Simulation summary

compound, symmetry, system, method, remark, energy of substitution [eV]
Sr2As, I4/mmm, "Bi substituting for As, 1 in 10", vdW-DF-C09, doubtful: it includes the strain energy of another functional's geometry, 0.58
6H-BaRuO3, -, "Ba-site K (K_Ba) (site 1 of 2), substituted fraction x = 1/6", optPBE-vdW, -, 2.85
La3CuSiS7, "P6_3, no. 173", "S-site Se (Se_S) (site 3 of 3), substituted fraction x = 1/28", PBEsol, -, 0.52
Li2SiO3, "Cmc2_1, no. 36", "Si-site Al (Al_Si), substituted fraction x = 1/6", PET-OMat-S+D3(BJ) (machine-learned potential), -, 2.28
infinite-layer CaCuO2, -, "O-site S (S_O), substituted fraction x = 1/16", r2SCAN, -, 3.14
Li3NbO4, I-43m, "Y substituting for Nb, 1 in 4", optPBE-vdW, -, 4.40
1T-SiTe2, "P-3m1, no. 164", "Si-site Nb (Nb_Si), substituted fraction x = 1/18", r2SCAN+D3(BJ), -, -0.96
L12 PdCu3, Pm-3m, "Ta substituting for Pd, 1 in 8", r2SCAN, -, 1.42